We ran RPBE on V2RuFe [P4/mmm] (-0.8% biaxial strain in the (100) plane) and found that its density of states within about 0.2 eV of the Fermi level is 1.162 states/eV per atom, its spin polarisation near the Fermi level is 30.96 %, its largest spin moment on one atom is 1.795 μB, its energy relative to the unstrained cell is 1.364 meV/atom and its mean in-plane stress, positive in tension is -2.180 GPa. When rutile SnO$_2$ is calculated with HSE06, the computed smallest direct gap is 2.403 eV. As measured, SnO2 (P42/mnm) has a band gap of 3.62 eV (300 K). When Sn2PbSeTe2 [P3m1] is calculated with GLLB-SC (remark: doubtful), the hole mass (harmonic mean over directions) is 0.092 m_e. We ran PBE on MgIn2HfO6 [P-6m2] and found that its lattice constant a is 3.544 Å, its lattice constant c is 12.06 Å, its density is 6.689 g/cm³ and its mean distance to the nearest neighbour is 2.053 Å. When a free-standing 2D crystal of As$_2$Se$_3$ (+1.6% uniaxial strain along a shortest lattice vector, other dimensions held) is calculated with PBEsol, the lowest optical phonon at the zone centre (negative if imaginary) is 22.98 cm⁻¹. When ordered In$_{0.2}$Ga$_{0.8}$P [R3m, rhombohedral] (at 1.5 GPa) is calculated with PBEsol, the lattice constant a is 3.881 Å, the lattice constant c is 47.74 Å, the density is 4.388 g/cm³, the mean distance to the nearest neighbour is 2.354 Å, the shortest distance from P to its first shell of neighbours is 2.329 Å and the longest distance from P to its first shell of neighbours is 2.520 Å. When CaV$_2$O$_5$ [Pmmn, orthorhombic] is calculated with PBE+U, the computed gap between filled and empty bands at the mesh's k-points, which can be wider than the band gap (0 if under 0.1 eV) is 2.18 eV. We ran SevenNet-0 (machine-learned potential) on LaLuO$_3$ [P3m1, trigonal] (-2.4% biaxial strain in the (0001) plane, other dimensions held) (remark: without LO-TO splitting) and found that its highest zone-center phonon is 530 cm⁻¹.